Simulation summary

Crystal & System & Method & Remark & Reaction energy with each species adsorbed separately [eV] \\
\hline
the reaction MoH2Cp2* + H* → MoHCp2* + H2* on Mo/Si-terminated tetragonal MoSi2(110) & - & optB88-vdW//rev-vdW-DF2 & this method puts whole depositions too far uphill & 0.22 \\
loss of one H atom from adsorbed HCOOH to the Mo(110) surface, leaving COOH* and H*, at a CH₂CHCHCH₂ precoverage of 1.8 per nm² & in-plane cell area 1.12 nm² & optB88-vdW//rev-vdW-DF2 & not checked against measurements; the layer has a lower arrangement that the search missed & -0.57 \\